Calculated properties

[PBE] ordered Ge0.5Si0.5O2 (space group C2), C2 order with 38% unlike pairs: mass density = 2.812 g cm⁻³, ⟨dNN⟩ = 1.677 Å, a = 17.57 Å, cell length b = 8.816 Å, c-axis lattice parameter = 5.193 Å, lattice angle β of the conventional cell = 104.7 deg
[PBEsol] CaF2 (calcium fluoride) (space group Fm-3m): mass density = 3.260 g cm⁻³, ⟨dNN⟩ = 2.346 Å, a = 5.418 Å, average Ca-site bond length (8 nearest neighbors) = 2.346 Å [experiment: density = 3.18 g/cm³ (cubic, 293 K), a = 5.46 Å (fluorite, 298 K)]
[PBE] TaNbC2 (space group R-3m): mass density = 10.99 g cm⁻³, ⟨dNN⟩ = 2.236 Å
[PBE] MoHfN2 (space group P-6m2): mass density = 9.873 g cm⁻³, ⟨dNN⟩ = 2.103 Å, a = 3.642 Å, c-axis lattice parameter = 4.427 Å, average Hf-site bond length (4 nearest neighbors) = 2.131 Å